Simulation summary

crystal  space group  theory  result
LaIr2P  No. 63  r2SCAN  mean Bader basin volume (La) 19.2 Å³; mean Bader basin volume (Ir) 20.3 Å³; mean Bader basin volume (P) 13.8 Å³
MnF4  No. 64  r2SCAN+U+rVV10  mean Bader basin volume (Mn) 6.3 Å³; mean Bader basin volume (F) 12.4 Å³
TiNb2C2  No. 15  r2SCAN  mean Bader basin volume (Ti) 9.9 Å³; mean Bader basin volume (Nb) 15.1 Å³; mean Bader basin volume (C) 12.2 Å³
RhCuGa4  No. 141  r2SCAN  mean Bader basin volume (Rh) 20.1 Å³; mean Bader basin volume (Cu) 15.1 Å³; mean Bader basin volume (Ga) 15.6 Å³
Sc2AuAl3  No. 25  r2SCAN  mean Bader basin volume (Sc) 11.9 Å³; mean Bader basin volume (Au) 30.9 Å³; mean Bader basin volume (Al) 18.6 Å³
Na3GaH6  No. 36  r2SCAN  mean Bader basin volume (Na) 10.9 Å³; mean Bader basin volume (Ga) 17.5 Å³; mean Bader basin volume (H) 16.4 Å³
MnFe2Sn3  No. 65  r2SCAN  mean Bader basin volume (Mn) 12.7 Å³; mean Bader basin volume (Fe) 13.5 Å³; mean Bader basin volume (Sn) 24.1 Å³
Ba2USbSe6  No. 14  r2SCAN+rVV10  mean Bader basin volume (Ba) 27.8 Å³; mean Bader basin volume (U) 19.7 Å³; mean Bader basin volume (Sb) 21.0 Å³; mean Bader basin volume (Se) 34.7 Å³
Cr6AlGe  Pm-3  r2SCAN  mean Bader basin volume (Cr) 12.8 Å³; mean Bader basin volume (Al) 10.7 Å³; mean Bader basin volume (Ge) 17.1 Å³
Zr10Ga6N  No. 162  r2SCAN  mean Bader basin volume (Zr) 16.5 Å³; mean Bader basin volume (Ga) 24.1 Å³; mean Bader basin volume (N) 13.0 Å³
SrFeSi4O10  No. 130  r2SCAN+U  mean Bader basin volume (Sr) 17.1 Å³; mean Bader basin volume (Fe) 15.3 Å³; mean Bader basin volume (Si) 2.7 Å³; mean Bader basin volume (O) 17.3 Å³
AuTlSb  No. 33  r2SCAN+rVV10  mean Bader basin volume (Au) 25.2 Å³; mean Bader basin volume (Tl) 26.7 Å³; mean Bader basin volume (Sb) 26.7 Å³